Simulation summary

TiCuB (P-3m1, no. 164) | r²SCAN+rVV10 | density of states within about 0.2 eV of the Fermi level 0.423 states/eV per atom
RhPt2Sn2 (P-3m1), on the lattice of RhPt2Ga2 | hybrid DFT (HSE06) | density of states within about 0.2 eV of the Fermi level 0.439 states/eV per atom
Zr2SSe2Te (Pm, no. 6), +2.4% uniaxial deformation along [001] | DFT (LDA) | density of states within about 0.2 eV of the Fermi level 0.188 states/eV per atom | energy relative to the unstrained cell 3.847 meV/atom | uniaxial stress, positive in tension 2.265 GPa
VPd2Au (P4/mmm, no. 123), with the lattice vectors of VPd2Cu | DFT-PBEsol | density of states within about 0.2 eV of the Fermi level 0.817 states/eV per atom | mean Fermi velocity 3.886 10⁵ m/s
WMo (Fd-3m, no. 227) | DFT-PBEsol | density of states within about 0.2 eV of the Fermi level 0.551 states/eV per atom | Drude plasma energy (mean over directions) 7.685 eV | resistivity times mean free path, ρλ (mean over directions) 7.558 10⁻¹⁶ Ω m² | energy relative to the Cmmm structure -3.38 meV/atom
AuInSe4 (C2/m) | DFT (LDA) | density of states within about 0.2 eV of the Fermi level 0.351 states/eV per atom
NaZr2AsTe2 (R-3m) | TPSS | density of states within about 0.2 eV of the Fermi level 0.319 states/eV per atom
W4Nb3 (R3m, no. 160) | DFT-PBEsol | density of states within about 0.2 eV of the Fermi level 0.491 states/eV per atom | shear modulus (Hill average) 101.9 GPa | Young's modulus (Hill average) 270.4 GPa | elastic constant C11 390.6 GPa | elastic constant C12 188.4 GPa | elastic constant C13 203.0 GPa
HfNi2P2 (I4/mmm) | DFT-PBEsol | density of states within about 0.2 eV of the Fermi level 0.353 states/eV per atom | shear modulus (Hill average) 46.23 GPa | Young's modulus (Hill average) 128.7 GPa | elastic constant C11 319.1 GPa | elastic constant C12 108.8 GPa | elastic constant C13 168.1 GPa
Si3CGe2 (I-4m2, no. 119), uniaxially strained by -3.6% along [110], zero transverse strain | BLYP | density of states within about 0.2 eV of the Fermi level 0.056 states/eV per atom | energy relative to the unstrained cell 11.78 meV/atom | uniaxial stress, positive in tension -5.730 GPa
Nb2Ru3In (P4/mmm, no. 123) | DFT (LDA) | density of states within about 0.2 eV of the Fermi level 0.850 states/eV per atom
TiNb2Mn3 (P4/mmm, no. 123) | DFT (r2SCAN) | density of states within about 0.2 eV of the Fermi level 0.526 states/eV per atom | spin polarisation near the Fermi level -47.35 % | largest spin moment on one atom 0.515 μB